Simulation summary

Calculations on the initial uptake of WF6 after the inhibitor bis(dimethylamino)dimethylsilane (100 Pa; a full layer wherever it stays) on TiN(100) (bare) versus OH-terminated a-SiO2 at 4.1 per nm² (under 10 Pa of precursor) with transition-state theory on rev-vdW-DF2//r2SCAN+rVV10 (no better than guessing on published processes) (remark: this method missed its lab check on sticking probabilities; first steps on ideal surfaces, not a film's selectivity; one patch of a glass that a learned potential made; the slab has a lower form; this approach missed its lab check on selectivity) yield a log10 of the uptake rate on TiN(100) over that on SiO2 (250 °C) of 15.4.